{"formula": "ErZr4Fe5Sn5", "sg": "R3m", "xc": "GGA-PBE", "a-axis length [Å]": 4.443, "cell length c [Å]": 54.71}
{"formula": "TiPd3", "sg": "Pmmn", "case": "+3% biaxial strain in the (001) plane", "xc": "r²SCAN", "a-axis length [Å]": 4.567, "unit-cell parameter b [Å]": 5.700, "cell length c [Å]": 4.717, "calculated density [g cm⁻³]": 9.931, "average distance from each atom to its closest neighbor [Å]": 2.718, "shortest bond length from Pd to its first coordination sphere [Å]": 2.707}